Relaxed structures from a DFT study of the reaction Si3H8(g) → SiH(SiH3)2* + H* (dissociative adsorption; SiH(SiH3)2 goes to the Sn atom and H to the Ge atom) at the two atoms of one dimer (bare Ge and bare Sn) on clean Ge(001)-2×1

They can include metastable forms and reference structures, such as a clean host or a free molecule. Learned potentials proposed many of the starting structures, and made any amorphous part.

A slab (Ge111H40Si3Sn), relaxed in r2SCAN+rVV10 with the first 64 atoms held:
155
Lattice="16.001 0 0 0 16.001 0 0 0 27.5" pbc="T T F"
H 2 0.829 6
H 6 0.829 6
H 10.001 0.829 6
H 14.001 0.829 6
H 2 3.171 6
H 6 3.171 6
H 10.001 3.171 6
H 14.001 3.171 6
H 2 4.829 6
H 6 4.829 6
H 10.001 4.829 6
H 14.001 4.829 6
H 2 7.171 6
H 6 7.171 6
H 10.001 7.171 6
H 14.001 7.171 6
H 2 8.83 6
H 6 8.83 6
H 10.001 8.83 6
H 14.001 8.83 6
H 2 11.172 6
H 6 11.172 6
H 10.001 11.172 6
H 14.001 11.172 6
H 2 12.83 6
H 6 12.83 6
H 10.001 12.83 6
H 14.001 12.83 6
H 2 15.172 6
H 6 15.172 6
H 10.001 15.172 6
H 14.001 15.172 6
Ge 2 2 7
Ge 6 2 7
Ge 10.001 2 7
Ge 14.001 2 7
Ge 2 6 7
Ge 6 6 7
Ge 10.001 6 7
Ge 14.001 6 7
Ge 2 10.001 7
Ge 6 10.001 7
Ge 10.001 10.001 7
Ge 14.001 10.001 7
Ge 2 14.001 7
Ge 6 14.001 7
Ge 10.001 14.001 7
Ge 14.001 14.001 7
Ge 0 2 8.414
Ge 4 2 8.414
Ge 8.001 2 8.414
Ge 12.001 2 8.414
Ge 0 6 8.414
Ge 4 6 8.414
Ge 8.001 6 8.414
Ge 12.001 6 8.414
Ge 0 10.001 8.414
Ge 4 10.001 8.414
Ge 8.001 10.001 8.414
Ge 12.001 10.001 8.414
Ge 0 14.001 8.414
Ge 4 14.001 8.414
Ge 8.001 14.001 8.414
Ge 12.001 14.001 8.414
Ge 4.066 0 9.825
Ge 7.991 0 9.826
Ge 12.067 0 9.825
Ge 15.992 0 9.825
Ge 4.013 3.998 9.822
Ge 7.947 4.001 9.828
Ge 12.012 3.999 9.827
Ge 15.938 3.998 9.821
Ge 4.059 8 9.821
Ge 7.986 8.001 9.822
Ge 12.058 8 9.825
Ge 15.975 8.001 9.821
Ge 4.013 12.002 9.822
Ge 7.947 12.001 9.828
Ge 12.013 12.001 9.827
Ge 15.938 12.004 9.821
Ge 2.037 0 11.148
Ge 10.036 -0.001 11.148
Ge 1.967 3.996 11.141
Ge 2.02 8.001 11.129
Ge 10.027 8 11.146
Ge 1.967 12.003 11.141
Ge 9.975 4.009 11.163
Ge 9.976 11.988 11.162
Ge 6.034 0 11.331
Ge 14.036 0 11.329
Ge 5.971 3.996 11.321
Ge 13.974 3.998 11.325
Ge 6.027 8.001 11.323
Ge 14.023 8.001 11.334
Ge 5.971 12.006 11.321
Ge 13.974 12.005 11.325
Ge 2.003 2.001 12.539
Ge 10.002 1.999 12.545
Ge 1.99 6.004 12.516
Ge 9.996 6.015 12.548
Ge 1.99 9.996 12.519
Ge 9.996 9.984 12.55
Ge 2.003 13.999 12.537
Ge 10.003 13.999 12.541
Ge 6.003 2.001 12.79
Ge 14.003 1.999 12.791
Ge 5.997 5.994 12.774
Ge 13.994 5.992 12.788
Ge 5.997 10.008 12.773
Ge 13.994 10.01 12.786
Ge 6.003 14.001 12.792
Ge 14.003 14.004 12.792
Ge 11.921 1.85 14.14
Ge 3.919 1.874 14.133
Ge 0.088 2.128 14.132
Ge 8.084 2.128 14.139
Ge 0.087 5.869 14.12
Ge 8.081 5.873 14.1
Ge 3.905 6.124 14.092
Ge 11.917 6.095 14.135
Ge 3.905 9.881 14.093
Ge 11.918 9.911 14.135
Ge 0.085 10.133 14.122
Ge 8.08 10.128 14.101
Ge 0.09 13.872 14.131
Ge 8.087 13.874 14.136
Ge 3.919 14.131 14.133
Ge 11.92 14.156 14.138
Ge 0.991 0 14.919
Ge 8.988 0.002 14.93
Ge 3.017 4.004 14.914
Ge 11.008 3.971 14.884
Ge 0.982 8.001 14.914
Ge 3.017 12.002 14.914
Ge 11.009 12.035 14.883
Ge 8.819 8.002 15.068
Ge 3.382 0.002 15.743
Ge 0.628 4.005 15.74
Ge 8.628 4.017 15.723
Ge 3.393 8.002 15.691
Ge 0.628 11.998 15.739
Ge 8.629 11.986 15.722
Ge 11.381 0.002 15.757
Sn 11.421 8.003 16.023
H 5.555 5.468 16.62
H 7.745 7.993 16.625
H 5.579 10.538 16.597
Si 5.754 5.986 17.998
Si 6.954 8.003 17.951
Si 5.762 10.027 17.98
H 4.435 6.215 18.639
H 4.435 9.805 18.607
H 6.525 4.993 18.788
H 6.529 11.02 18.772
H 8.03 8.007 18.978

A slab (Ge111H40Si3Sn), relaxed in r2SCAN+rVV10 with the first 64 atoms held:
155
Lattice="16.001 0 0 0 16.001 0 0 0 27.5" pbc="T T F"
H 2 0.829 6
H 6 0.829 6
H 10.001 0.829 6
H 14.001 0.829 6
H 2 3.171 6
H 6 3.171 6
H 10.001 3.171 6
H 14.001 3.171 6
H 2 4.829 6
H 6 4.829 6
H 10.001 4.829 6
H 14.001 4.829 6
H 2 7.171 6
H 6 7.171 6
H 10.001 7.171 6
H 14.001 7.171 6
H 2 8.83 6
H 6 8.83 6
H 10.001 8.83 6
H 14.001 8.83 6
H 2 11.172 6
H 6 11.172 6
H 10.001 11.172 6
H 14.001 11.172 6
H 2 12.83 6
H 6 12.83 6
H 10.001 12.83 6
H 14.001 12.83 6
H 2 15.172 6
H 6 15.172 6
H 10.001 15.172 6
H 14.001 15.172 6
Ge 2 2 7
Ge 6 2 7
Ge 10.001 2 7
Ge 14.001 2 7
Ge 2 6 7
Ge 6 6 7
Ge 10.001 6 7
Ge 14.001 6 7
Ge 2 10.001 7
Ge 6 10.001 7
Ge 10.001 10.001 7
Ge 14.001 10.001 7
Ge 2 14.001 7
Ge 6 14.001 7
Ge 10.001 14.001 7
Ge 14.001 14.001 7
Ge 0 2 8.414
Ge 4 2 8.414
Ge 8.001 2 8.414
Ge 12.001 2 8.414
Ge 0 6 8.414
Ge 4 6 8.414
Ge 8.001 6 8.414
Ge 12.001 6 8.414
Ge 0 10.001 8.414
Ge 4 10.001 8.414
Ge 8.001 10.001 8.414
Ge 12.001 10.001 8.414
Ge 0 14.001 8.414
Ge 4 14.001 8.414
Ge 8.001 14.001 8.414
Ge 12.001 14.001 8.414
Ge 4.066 0 9.823
Ge 7.991 0 9.826
Ge 12.068 -0.001 9.824
Ge 15.992 0 9.824
Ge 4.013 3.999 9.824
Ge 7.942 4.001 9.828
Ge 12.006 4.001 9.83
Ge 15.938 3.997 9.819
Ge 4.062 7.999 9.821
Ge 7.987 8.002 9.824
Ge 12.059 7.999 9.825
Ge 15.978 7.999 9.822
Ge 4.013 12.002 9.821
Ge 7.946 12 9.827
Ge 12.016 12.003 9.823
Ge 15.938 12.004 9.819
Ge 10.037 0.005 11.147
Ge 1.966 3.995 11.142
Ge 2.025 7.992 11.133
Ge 10.028 8.005 11.148
Ge 1.966 11.998 11.139
Ge 2.037 15.997 11.145
Ge 9.965 4.022 11.168
Ge 9.979 11.995 11.154
Ge 6.032 0.002 11.329
Ge 14.036 -0.001 11.328
Ge 5.97 3.999 11.326
Ge 13.973 3.993 11.32
Ge 6.028 8.001 11.325
Ge 14.025 7.998 11.332
Ge 5.97 12.004 11.32
Ge 13.975 12.004 11.322
Ge 2.001 1.996 12.535
Ge 10.002 2.005 12.543
Ge 1.995 5.997 12.528
Ge 1.988 9.991 12.515
Ge 10.005 9.996 12.543
Ge 2 13.994 12.535
Ge 10 14.001 12.539
Ge 9.983 6.029 12.561
Ge 5.999 2.001 12.789
Ge 14.001 1.997 12.789
Ge 5.996 5.998 12.784
Ge 13.999 5.985 12.779
Ge 5.993 10.007 12.775
Ge 13.998 10.009 12.781
Ge 5.996 14.002 12.785
Ge 14.003 14.002 12.788
Ge 11.922 1.841 14.14
Ge 3.915 1.872 14.129
Ge 0.086 2.127 14.128
Ge 8.082 2.129 14.134
Ge 0.083 5.866 14.123
Ge 8.07 5.878 14.134
Ge 3.911 6.129 14.116
Ge 11.921 6.072 14.118
Ge 3.898 9.872 14.092
Ge 11.927 9.905 14.135
Ge 0.084 10.129 14.119
Ge 8.09 10.135 14.083
Ge 0.086 13.87 14.129
Ge 8.076 13.881 14.126
Ge 3.915 14.13 14.131
Ge 11.921 14.15 14.132
Ge 0.987 -0.001 14.915
Ge 8.982 0.002 14.925
Ge 3.013 4.002 14.913
Ge 11.004 3.959 14.884
Ge 0.981 7.999 14.911
Ge 3.011 11.998 14.908
Ge 11.025 12.029 14.889
Ge 8.831 8.018 15.076
Ge 3.378 0.001 15.741
Ge 0.623 3.999 15.74
Ge 8.625 4.004 15.735
Ge 3.384 8.009 15.717
Ge 0.621 11.994 15.741
Ge 8.632 11.995 15.702
Ge 11.375 15.993 15.754
Sn 11.448 7.975 15.999
H 5.69 10.907 16.293
H 7.767 8.202 16.71
Si 5.868 10.578 17.731
H 10.428 10.373 17.797
Si 7.543 8.958 18.037
H 4.577 10.082 18.274
H 6.276 11.8 18.468
H 7.071 7.867 18.934
Si 9.552 9.839 18.868
H 10.285 8.802 19.636
H 9.171 10.948 19.781

A slab (Ge111H40Si3Sn), relaxed in r2SCAN+rVV10 with the first 64 atoms held:
155
Lattice="16.001 0 0 0 16.001 0 0 0 27.5" pbc="T T F"
H 2 0.829 6
H 6 0.829 6
H 10.001 0.829 6
H 14.001 0.829 6
H 2 3.171 6
H 6 3.171 6
H 10.001 3.171 6
H 14.001 3.171 6
H 2 4.829 6
H 6 4.829 6
H 10.001 4.829 6
H 14.001 4.829 6
H 2 7.171 6
H 6 7.171 6
H 10.001 7.171 6
H 14.001 7.171 6
H 2 8.83 6
H 6 8.83 6
H 10.001 8.83 6
H 14.001 8.83 6
H 2 11.172 6
H 6 11.172 6
H 10.001 11.172 6
H 14.001 11.172 6
H 2 12.83 6
H 6 12.83 6
H 10.001 12.83 6
H 14.001 12.83 6
H 2 15.172 6
H 6 15.172 6
H 10.001 15.172 6
H 14.001 15.172 6
Ge 2 2 7
Ge 6 2 7
Ge 10.001 2 7
Ge 14.001 2 7
Ge 2 6 7
Ge 6 6 7
Ge 10.001 6 7
Ge 14.001 6 7
Ge 2 10.001 7
Ge 6 10.001 7
Ge 10.001 10.001 7
Ge 14.001 10.001 7
Ge 2 14.001 7
Ge 6 14.001 7
Ge 10.001 14.001 7
Ge 14.001 14.001 7
Ge 0 2 8.414
Ge 4 2 8.414
Ge 8.001 2 8.414
Ge 12.001 2 8.414
Ge 0 6 8.414
Ge 4 6 8.414
Ge 8.001 6 8.414
Ge 12.001 6 8.414
Ge 0 10.001 8.414
Ge 4 10.001 8.414
Ge 8.001 10.001 8.414
Ge 12.001 10.001 8.414
Ge 0 14.001 8.414
Ge 4 14.001 8.414
Ge 8.001 14.001 8.414
Ge 12.001 14.001 8.414
Ge 4.066 0 9.824
Ge 7.991 0 9.826
Ge 12.067 0 9.824
Ge 15.991 0 9.825
Ge 4.015 3.999 9.824
Ge 7.944 4.001 9.829
Ge 12.012 3.998 9.823
Ge 15.94 3.998 9.82
Ge 4.061 8 9.823
Ge 7.986 8.001 9.823
Ge 12.058 8.001 9.824
Ge 15.979 8 9.824
Ge 4.013 12.002 9.823
Ge 7.944 12 9.828
Ge 12.01 12.002 9.824
Ge 15.938 12.004 9.818
Ge 2.036 -0.001 11.146
Ge 10.037 0 11.148
Ge 1.968 4 11.144
Ge 2.026 7.998 11.137
Ge 10.028 8.001 11.145
Ge 1.965 12.002 11.14
Ge 9.976 4.009 11.157
Ge 9.974 11.988 11.16
Ge 6.033 0 11.331
Ge 14.034 0.001 11.329
Ge 5.971 4.001 11.329
Ge 13.973 3.993 11.317
Ge 6.027 8 11.327
Ge 14.023 8.001 11.331
Ge 5.969 12.003 11.326
Ge 13.971 12.01 11.316
Ge 2 2.001 12.536
Ge 10.001 2.001 12.542
Ge 1.996 6.002 12.532
Ge 9.995 6.012 12.54
Ge 1.987 9.998 12.522
Ge 9.99 9.986 12.548
Ge 1.999 13.998 12.536
Ge 10.001 13.999 12.539
Ge 6 2.001 12.79
Ge 13.998 1.999 12.788
Ge 5.998 6 12.79
Ge 13.991 5.985 12.775
Ge 5.991 10.004 12.781
Ge 13.99 10.018 12.771
Ge 6.001 14.001 12.792
Ge 14 14.003 12.789
Ge 11.919 1.85 14.14
Ge 3.915 1.874 14.13
Ge 0.083 2.128 14.127
Ge 8.083 2.129 14.135
Ge 0.072 5.862 14.115
Ge 8.095 5.872 14.103
Ge 3.909 6.131 14.126
Ge 11.919 6.084 14.12
Ge 3.897 9.876 14.105
Ge 11.921 9.918 14.122
Ge 0.07 10.143 14.112
Ge 8.08 10.126 14.106
Ge 0.085 13.87 14.129
Ge 8.085 13.876 14.135
Ge 3.914 14.131 14.131
Ge 11.919 14.156 14.135
Ge 0.983 -0.001 14.914
Ge 8.987 0.002 14.929
Ge 3.012 4.002 14.915
Ge 11.004 3.97 14.89
Ge 0.945 8.004 14.89
Ge 3.01 12.003 14.914
Ge 11.011 12.035 14.883
Ge 8.847 8.002 15.071
Ge 3.374 0.002 15.74
Ge 0.619 4.002 15.738
Ge 8.62 4.012 15.729
Ge 3.33 8.012 15.709
Ge 0.619 11.997 15.743
Ge 8.63 11.988 15.724
Ge 11.38 0.001 15.756
Sn 11.457 8.002 16
H 6.127 6.866 16.568
H 5.509 10.504 16.685
H 8.187 8.119 16.826
Si 6.854 7.739 17.522
Si 5.847 9.809 17.952
H 6.828 10.617 18.718
H 4.626 9.606 18.77
H 8.822 5.771 19.036
Si 7.627 6.568 19.4
H 6.554 5.673 19.9
H 7.98 7.549 20.456

A slab (Ge111H40Si3Sn), relaxed in r2SCAN+rVV10 with the first 64 atoms held:
155
Lattice="16.001 0 0 0 16.001 0 0 0 27.5" pbc="T T F"
H 2 0.829 6
H 6 0.829 6
H 10.001 0.829 6
H 14.001 0.829 6
H 2 3.171 6
H 6 3.171 6
H 10.001 3.171 6
H 14.001 3.171 6
H 2 4.829 6
H 6 4.829 6
H 10.001 4.829 6
H 14.001 4.829 6
H 2 7.171 6
H 6 7.171 6
H 10.001 7.171 6
H 14.001 7.171 6
H 2 8.83 6
H 6 8.83 6
H 10.001 8.83 6
H 14.001 8.83 6
H 2 11.172 6
H 6 11.172 6
H 10.001 11.172 6
H 14.001 11.172 6
H 2 12.83 6
H 6 12.83 6
H 10.001 12.83 6
H 14.001 12.83 6
H 2 15.172 6
H 6 15.172 6
H 10.001 15.172 6
H 14.001 15.172 6
Ge 2 2 7
Ge 6 2 7
Ge 10.001 2 7
Ge 14.001 2 7
Ge 2 6 7
Ge 6 6 7
Ge 10.001 6 7
Ge 14.001 6 7
Ge 2 10.001 7
Ge 6 10.001 7
Ge 10.001 10.001 7
Ge 14.001 10.001 7
Ge 2 14.001 7
Ge 6 14.001 7
Ge 10.001 14.001 7
Ge 14.001 14.001 7
Ge 0 2 8.414
Ge 4 2 8.414
Ge 8.001 2 8.414
Ge 12.001 2 8.414
Ge 0 6 8.414
Ge 4 6 8.414
Ge 8.001 6 8.414
Ge 12.001 6 8.414
Ge 0 10.001 8.414
Ge 4 10.001 8.414
Ge 8.001 10.001 8.414
Ge 12.001 10.001 8.414
Ge 0 14.001 8.414
Ge 4 14.001 8.414
Ge 8.001 14.001 8.414
Ge 12.001 14.001 8.414
Ge 4.067 0 9.823
Ge 7.995 0 9.829
Ge 15.99 -0.001 9.827
Ge 4.02 3.999 9.825
Ge 7.945 4.001 9.831
Ge 12.01 3.998 9.824
Ge 15.949 3.998 9.82
Ge 4.061 7.999 9.824
Ge 7.974 7.996 9.819
Ge 12.042 8.001 9.823
Ge 15.985 8 9.824
Ge 4.018 12.002 9.823
Ge 7.937 12.005 9.821
Ge 12.008 12.004 9.82
Ge 15.95 12.005 9.817
Ge 12.064 15.999 9.828
Ge 2.036 0 11.145
Ge 1.977 4 11.146
Ge 2.03 8.002 11.144
Ge 10.008 7.997 11.143
Ge 1.976 12.003 11.144
Ge 9.966 12 11.141
Ge 9.977 4.016 11.163
Ge 10.039 15.995 11.163
Ge 6.035 0 11.328
Ge 5.973 4.006 11.336
Ge 13.976 3.984 11.311
Ge 6.024 7.997 11.334
Ge 14.015 8.002 11.316
Ge 5.97 11.997 11.33
Ge 13.979 12.021 11.302
Ge 14.032 15.996 11.335
Ge 2.003 2 12.536
Ge 9.997 2.006 12.547
Ge 2 6 12.53
Ge 9.964 6.015 12.545
Ge 1.997 10.004 12.531
Ge 9.926 10 12.499
Ge 2.006 14.002 12.536
Ge 10.012 13.988 12.553
Ge 14.02 10.024 12.742
Ge 5.998 2 12.789
Ge 14.006 1.996 12.793
Ge 6.005 5.999 12.806
Ge 14.025 5.985 12.757
Ge 6.001 9.999 12.792
Ge 6.01 14.001 12.785
Ge 14.005 13.996 12.802
Ge 11.887 10.032 13.967
Ge 11.926 1.818 14.141
Ge 3.915 1.874 14.133
Ge 0.09 2.127 14.132
Ge 8.079 2.117 14.14
Ge 0.094 5.862 14.106
Ge 8.102 5.904 14.136
Ge 11.933 5.943 14.069
Ge 3.905 6.144 14.135
Ge 3.91 9.858 14.127
Ge 0.087 10.143 14.104
Ge 8.091 10.11 14.119
Ge 0.094 13.868 14.134
Ge 8.087 13.854 14.136
Ge 3.926 14.136 14.125
Ge 11.917 14.138 14.148
Ge 10.957 3.891 14.931
Ge 3.012 4.007 14.909
Ge 3.035 12 14.894
Ge 0.993 15.999 14.921
Ge 8.986 15.986 14.919
Ge 0.922 8.004 14.958
Ge 10.989 12.045 15.008
Ge 8.519 8.014 15.334
Sn 11.195 8.022 15.51
Ge 3.384 0 15.743
Ge 0.623 4.005 15.735
Ge 8.578 4.006 15.741
Ge 0.654 11.992 15.73
Ge 3.356 8.005 15.773
Ge 8.549 11.975 15.764
Ge 11.375 15.983 15.754
H 13.979 11.21 16.586
H 7.944 8.02 16.763
H 15.523 8.223 16.759
H 11.645 11.625 16.963
H 14.489 6.125 17.342
Si 12.875 10.922 17.537
Si 14.592 7.552 17.741
Si 12.501 8.614 17.665
H 13.144 11.582 18.84
H 11.766 8.287 18.919
H 15.226 7.652 19.079

A slab (Ge111H40Si3Sn), relaxed in r2SCAN+rVV10 with the first 64 atoms held:
155
Lattice="16.001 0 0 0 16.001 0 0 0 27.5" pbc="T T F"
H 2 0.829 6
H 6 0.829 6
H 10.001 0.829 6
H 14.001 0.829 6
H 2 3.171 6
H 6 3.171 6
H 10.001 3.171 6
H 14.001 3.171 6
H 2 4.829 6
H 6 4.829 6
H 10.001 4.829 6
H 14.001 4.829 6
H 2 7.171 6
H 6 7.171 6
H 10.001 7.171 6
H 14.001 7.171 6
H 2 8.83 6
H 6 8.83 6
H 10.001 8.83 6
H 14.001 8.83 6
H 2 11.172 6
H 6 11.172 6
H 10.001 11.172 6
H 14.001 11.172 6
H 2 12.83 6
H 6 12.83 6
H 10.001 12.83 6
H 14.001 12.83 6
H 2 15.172 6
H 6 15.172 6
H 10.001 15.172 6
H 14.001 15.172 6
Ge 2 2 7
Ge 6 2 7
Ge 10.001 2 7
Ge 14.001 2 7
Ge 2 6 7
Ge 6 6 7
Ge 10.001 6 7
Ge 14.001 6 7
Ge 2 10.001 7
Ge 6 10.001 7
Ge 10.001 10.001 7
Ge 14.001 10.001 7
Ge 2 14.001 7
Ge 6 14.001 7
Ge 10.001 14.001 7
Ge 14.001 14.001 7
Ge 0 2 8.414
Ge 4 2 8.414
Ge 8.001 2 8.414
Ge 12.001 2 8.414
Ge 0 6 8.414
Ge 4 6 8.414
Ge 8.001 6 8.414
Ge 12.001 6 8.414
Ge 0 10.001 8.414
Ge 4 10.001 8.414
Ge 8.001 10.001 8.414
Ge 12.001 10.001 8.414
Ge 0 14.001 8.414
Ge 4 14.001 8.414
Ge 8.001 14.001 8.414
Ge 12.001 14.001 8.414
Ge 4.068 -0.001 9.826
Ge 7.993 -0.001 9.831
Ge 12.063 -0.001 9.828
Ge 15.991 0 9.826
Ge 4.018 3.999 9.826
Ge 7.944 4.001 9.831
Ge 12.009 3.998 9.824
Ge 15.947 3.998 9.821
Ge 4.064 7.999 9.824
Ge 7.972 7.997 9.82
Ge 12.042 8 9.822
Ge 15.987 7.999 9.823
Ge 4.021 12.004 9.821
Ge 7.937 12.005 9.822
Ge 12.008 12.005 9.819
Ge 15.95 12.006 9.815
Ge 2.036 0.002 11.147
Ge 1.973 4.002 11.148
Ge 2.031 8.003 11.142
Ge 10.008 7.994 11.142
Ge 1.978 12.01 11.138
Ge 9.967 11.998 11.143
Ge 9.976 4.014 11.164
Ge 10.038 15.994 11.163
Ge 5.972 4.005 11.336
Ge 13.975 3.985 11.313
Ge 6.024 8 11.34
Ge 14.016 7.996 11.31
Ge 5.971 11.997 11.331
Ge 13.978 12.021 11.3
Ge 6.034 15.996 11.337
Ge 14.032 15.999 11.331
Ge 2.002 2.001 12.537
Ge 9.995 2.004 12.548
Ge 1.996 6.004 12.535
Ge 9.962 6.012 12.546
Ge 2.004 10.011 12.518
Ge 9.931 9.996 12.5
Ge 2.004 14.003 12.537
Ge 10.009 13.987 12.554
Ge 14.023 10.017 12.729
Ge 5.998 1.999 12.792
Ge 14.005 1.996 12.793
Ge 6.004 5.997 12.806
Ge 14.022 5.985 12.761
Ge 6.003 10.006 12.8
Ge 6.007 13.993 12.799
Ge 14.005 13.999 12.795
Ge 11.899 10.026 13.963
Ge 11.924 1.82 14.141
Ge 3.914 1.874 14.134
Ge 0.089 2.124 14.132
Ge 8.079 2.115 14.143
Ge 0.088 5.863 14.118
Ge 8.1 5.903 14.135
Ge 11.929 5.947 14.074
Ge 3.904 6.142 14.135
Ge 3.904 9.865 14.128
Ge 0.092 10.139 14.08
Ge 8.098 10.109 14.124
Ge 8.093 13.848 14.149
Ge 0.088 13.866 14.132
Ge 3.914 14.125 14.136
Ge 11.922 14.145 14.141
Ge 10.955 3.893 14.933
Ge 3.01 4.006 14.912
Ge 0.934 8.007 14.942
Ge 3.004 11.994 14.918
Ge 0.991 15.995 14.922
Ge 8.988 15.984 14.923
Ge 11.019 12.044 14.994
Ge 8.523 8.01 15.332
Sn 11.196 8.03 15.514
Ge 3.381 0 15.745
Ge 0.619 4.001 15.74
Ge 8.575 4.006 15.742
Ge 0.603 11.979 15.73
Ge 3.357 8.007 15.764
Ge 8.584 11.967 15.774
Ge 11.379 15.984 15.754
H 15.417 8.481 16.728
H 7.945 8.018 16.76
H 12.116 11.61 16.784
H 14.632 6.337 17.497
Si 12.386 8.563 17.749
Si 14.599 7.793 17.788
Si 12.205 10.875 18.117
H 10.956 11.202 18.848
H 13.376 11.467 18.812
H 11.689 7.901 18.889
H 15.257 8.051 19.094

A slab (Ge111H40Si3Sn), relaxed in r2SCAN+rVV10 with the first 64 atoms held:
155
Lattice="16.001 0 0 0 16.001 0 0 0 27.5" pbc="T T F"
H 2 0.829 6
H 6 0.829 6
H 10.001 0.829 6
H 14.001 0.829 6
H 2 3.171 6
H 6 3.171 6
H 10.001 3.171 6
H 14.001 3.171 6
H 2 4.829 6
H 6 4.829 6
H 10.001 4.829 6
H 14.001 4.829 6
H 2 7.171 6
H 6 7.171 6
H 10.001 7.171 6
H 14.001 7.171 6
H 2 8.83 6
H 6 8.83 6
H 10.001 8.83 6
H 14.001 8.83 6
H 2 11.172 6
H 6 11.172 6
H 10.001 11.172 6
H 14.001 11.172 6
H 2 12.83 6
H 6 12.83 6
H 10.001 12.83 6
H 14.001 12.83 6
H 2 15.172 6
H 6 15.172 6
H 10.001 15.172 6
H 14.001 15.172 6
Ge 2 2 7
Ge 6 2 7
Ge 10.001 2 7
Ge 14.001 2 7
Ge 2 6 7
Ge 6 6 7
Ge 10.001 6 7
Ge 14.001 6 7
Ge 2 10.001 7
Ge 6 10.001 7
Ge 10.001 10.001 7
Ge 14.001 10.001 7
Ge 2 14.001 7
Ge 6 14.001 7
Ge 10.001 14.001 7
Ge 14.001 14.001 7
Ge 0 2 8.414
Ge 4 2 8.414
Ge 8.001 2 8.414
Ge 12.001 2 8.414
Ge 0 6 8.414
Ge 4 6 8.414
Ge 8.001 6 8.414
Ge 12.001 6 8.414
Ge 0 10.001 8.414
Ge 4 10.001 8.414
Ge 8.001 10.001 8.414
Ge 12.001 10.001 8.414
Ge 0 14.001 8.414
Ge 4 14.001 8.414
Ge 8.001 14.001 8.414
Ge 12.001 14.001 8.414
Ge 4.067 0 9.824
Ge 7.992 0 9.827
Ge 12.068 0 9.824
Ge 15.995 0 9.825
Ge 4.016 3.999 9.823
Ge 7.945 3.999 9.826
Ge 12.01 3.998 9.825
Ge 15.944 3.997 9.819
Ge 4.063 8 9.825
Ge 7.979 8.001 9.823
Ge 12.048 8 9.822
Ge 15.983 8.001 9.823
Ge 4.017 12.002 9.823
Ge 7.945 12.002 9.827
Ge 12.01 12.003 9.825
Ge 15.944 12.004 9.819
Ge 2.038 0.002 11.149
Ge 1.971 4 11.143
Ge 2.026 8.001 11.137
Ge 10.019 8 11.146
Ge 1.971 12.002 11.142
Ge 10.04 0 11.151
Ge 9.973 4.011 11.159
Ge 9.974 11.987 11.158
Ge 6.033 0.001 11.331
Ge 14.037 0.001 11.328
Ge 5.973 4.002 11.326
Ge 13.976 3.99 11.316
Ge 6.026 8.001 11.336
Ge 14.017 8.001 11.321
Ge 5.973 12 11.326
Ge 13.976 12.013 11.316
Ge 2.005 2.004 12.539
Ge 10 2.002 12.545
Ge 1.998 6.003 12.524
Ge 9.963 6.012 12.534
Ge 1.998 9.999 12.526
Ge 9.962 9.988 12.536
Ge 2.006 13.999 12.535
Ge 9.999 13.997 12.541
Ge 5.998 2.002 12.787
Ge 14.01 1.998 12.791
Ge 6.009 5.991 12.792
Ge 14.023 5.991 12.768
Ge 6.009 10.01 12.791
Ge 14.022 10.012 12.766
Ge 5.999 14 12.788
Ge 14.01 14.005 12.792
Ge 11.928 1.831 14.137
Ge 3.918 1.878 14.135
Ge 0.093 2.128 14.133
Ge 8.079 2.127 14.137
Ge 0.095 5.865 14.128
Ge 8.098 5.912 14.119
Ge 11.92 5.968 14.065
Ge 3.911 6.131 14.107
Ge 3.912 9.874 14.107
Ge 11.92 10.037 14.066
Ge 0.093 10.135 14.127
Ge 8.097 10.088 14.12
Ge 0.096 13.87 14.131
Ge 8.082 13.876 14.134
Ge 3.917 14.127 14.134
Ge 11.927 14.175 14.135
Ge 0.996 -0.002 14.919
Ge 8.985 0.002 14.929
Ge 10.964 3.908 14.911
Ge 3.023 4.01 14.924
Ge 0.986 8.001 14.912
Ge 3.022 11.996 14.923
Ge 10.965 12.097 14.91
Ge 8.472 8 15.379
Sn 11.142 8.002 15.546
Ge 3.385 0.001 15.743
Ge 0.628 4 15.748
Ge 8.593 4.019 15.721
Ge 3.388 8.002 15.717
Ge 0.629 12.001 15.745
Ge 8.593 11.985 15.721
Ge 11.381 0.002 15.762
H 5.624 5.528 16.592
H 5.628 10.475 16.596
H 11.843 8.001 17.119
Si 7.434 7.997 17.543
Si 6.133 6.07 17.882
Si 6.137 9.928 17.884
H 6.936 5.011 18.545
H 6.946 10.981 18.548
H 8.499 7.992 18.588
H 4.966 6.396 18.742
H 4.968 9.606 18.744
